{"formula": "LiFe4N4 (310)", "sg": "I4/m", "xc": "r²SCAN", "work function [eV]": 4.76}
{"formula": "Sc4PdPt", "sg": "Pmc21", "xc": "r²SCAN", "bulk modulus [GPa]": 89}
{"formula": "TmSc3O6", "sg": "R3", "xc": "r²SCAN", "remark": "4f levels left out", "calculated least direct gap [eV]": 4.57}
{"formula": "AgMo(PO4)F2", "sg": "P212121", "xc": "r2SCAN+U", "volume [Å³ per atom]": 13.4}
{"formula": "In2SbTe5", "sg": "Cm", "xc": "r2SCAN+rVV10", "density [g/cm³]": 6.08, "energy above competing phases [meV/atom]": 33, "cohesive energy [eV/atom]": 2.85, "states at Fermi level [per eV per atom]": 0.03}
{"formula": "YMgCl4", "sg": "P-3m1", "xc": "r2SCAN+rVV10", "density [g/cm³]": 2.98, "energy above competing phases [meV/atom]": 36, "cohesive energy [eV/atom]": 4.20}
{"formula": "Mg3Al3N5", "sg": "P1", "case": "start: r²SCAN", "xc": "derived from DFT (r2SCAN)", "band gap of the r2SCAN run from which G0W0 starts [eV]": 2.92}
{"formula": "Ca10Al6Si13N30 (011)", "sg": "P1", "xc": "r²SCAN", "remark": "may be polar", "surface energy [J/m²]": 1.64}
{"formula": "HoTi2Al", "sg": "Cmmm", "xc": "PET-OMat, harmonic, on a structure that the potential relaxed and DFT didn't", "lowest optical phonon at Γ (negative if imaginary) by a learned potential [cm⁻¹]": 14, "highest phonon at Γ without the LO shift by a learned potential [cm⁻¹]": 377, "lowest phonon among the waves that double the cell (negative if imaginary) by a learned potential [cm⁻¹]": -49, "most imaginary phonon (negative, or 0 if there is none) by a learned potential [cm⁻¹]": -49, "top of the phonon spectrum by a learned potential [cm⁻¹]": 377}
{"formula": "Zn2N", "sg": "R-3m", "xc": "r²SCAN", "formation energy [eV per atom]": 0.06}
{"formula": "Hf2C", "sg": "Fd-3m", "xc": "r²SCAN", "net magnetic moment [μB per atom]": 0.00}
{"formula": "Al7Te10", "sg": "R32", "xc": "HSE", "calculated least direct gap [eV]": 2.16}
{"formula": "(H3O)FeO(AsF6)2", "sg": "Pnma", "xc": "r2SCAN+U+rVV10", "net magnetic moment [μB per atom]": 0.00}
{"formula": "L21 ScAu2In (331)", "xc": "r²SCAN", "work function [eV]": 4.34}
{"formula": "ZnSnSb2", "sg": "P3m1", "xc": "r2SCAN+rVV10", "volume [Å³ per atom]": 31.0}
{"formula": "AlSnAsO4", "sg": "Pbam", "xc": "r2SCAN+rVV10", "calculated band gap [eV]": 1.80}